tetragonal MgZr₂In (No. 139), (100)-oriented surface, 10.9 Å thick / r²SCAN+SOC (remark: doubtful: it includes the strain energy of another functional's geometry) / surface energy γ: 1.5 J m-2
monoclinic Rh₂CoSe₆ (No. 12), (100)-oriented surface, 9.1 Å thick / HSE06 hybrid DFT (remark: doubtful: it includes the strain energy of another functional's geometry) / surface energy γ: 0.8 J m-2
orthorhombic MgCdZn₃Te₅ (No. 44), (100)-oriented surface, 4.4 Å thick / DFT-LDA / surface energy γ: 0.4 J m-2
rhombohedral Rb₂AuCl (No. 166), (10-10)-oriented surface, 6.8 Å thick / optB88-vdW (remark: doubtful: it includes the strain energy of another functional's geometry) / surface energy γ: 0.4 J m-2
orthorhombic Au₂ZnAl₂ (No. 59), (010)-oriented surface, 4.3 Å thick / SOGGA (remark: doubtful: it includes the strain energy of another functional's geometry) / surface energy γ: 1.1 J m-2
orthorhombic Au₂CuSn₃ (No. 63), (110)-oriented surface, 8.3 Å thick / r2SCAN meta-GGA / surface energy γ: 0.7 J m-2
rhombohedral Cu₃Al₄ (No. 160), (11-20)-oriented surface, 5.5 Å thick / DFT (PBEsol) (remark: doubtful: the cells may differ in a second way, such as a distortion that only some of them made, so their differences needn't come from the stated change) / surface energy γ: 1.2 J m-2
tetragonal AgAl₃ (No. 129), (100)-oriented surface, 10.1 Å thick / PET-MAD-S 1.6 (machine-learned potential) / surface energy γ: 1.1 J m-2
orthorhombic ScPt₂Si (No. 63), (110)-oriented surface, 3.4 Å thick / SevenNet-0 (machine-learned potential) / surface energy γ: 1.5 J m-2
trigonal InZnVF₆ (No. 149), (11-20)-oriented surface, 8.0 Å thick / PET-OMat-S (machine-learned potential) / surface energy γ: 0.4 J m-2
tetragonal PtNi₂ (No. 141), (001)-oriented surface, 11.0 Å thick / DFT (PBEsol) / surface energy γ: 2.3 J m-2
tetragonal Mg₂Pd (No. 140), (100)-oriented surface, 9.5 Å thick / PET-OMat-S (machine-learned potential) / surface energy γ: 1.1 J m-2
cubic Pd₆Ag₂B (No. 225), (111)-oriented surface, 13.9 Å thick / r²SCAN+SOC (remark: doubtful: it includes the strain energy of another functional's geometry) / surface energy γ: 1.3 J m-2
tetragonal ReCr₂O₆ (No. 136), (100)-oriented surface, 6.7 Å thick / SevenNet-0 (machine-learned potential) / surface energy γ: 1.1 J m-2
rhombohedral Sc₄Co₂Cu (No. 166), (0001)-oriented surface, 7.0 Å thick / MACE-MPA-0 (machine-learned potential) / surface energy γ: 1.1 J m-2
monoclinic Sr₅N₂S₂ (No. 12), (110)-oriented surface, 13.4 Å thick / r²SCAN+D3(BJ)+SOC (remark: doubtful: it includes the strain energy of another functional's geometry) / surface energy γ: 0.8 J m-2